First-principles data

InGaZnO4 (R3m) with Al on 11.1% of the In sites (1.4×10²¹ cm⁻³), crystal with Ga and Zn in separate layers, periodic array of neutral dopants, at the undoped r2SCAN lattice by r2SCAN (remark: not checked against measurements) -> mean normal strain (ε<sub>xx</sub> + ε<sub>yy</sub> + ε<sub>zz</sub>)/3 on freeing the cell -0.501 %, Δc/c upon cell relaxation -0.143 %, fractional change in lattice spacing normal to c if the supercell were relaxed -0.680 %, ratio of linear lattice strain to dopant concentration, ε/N -3.68 Å³, calculated change in E<sub>g</sub> due only to the lattice strain from the dopants 0.049 eV
bare Si(001)-2×1, band of the symmetric Ge-Si stretch of SiH2 bonded to two Ge (one mode per cell) at the reacting site after the step SiH2(g) → SiH2* (at neighbouring atoms of two dimers in one row (bare Ge and bare Ge)), computational cell 2.4 nm² in area by r2SCAN+rVV10 (remark: the product may have lower forms; less sure, as it couples to atoms that were held) -> contrib. of named motion to band 74 %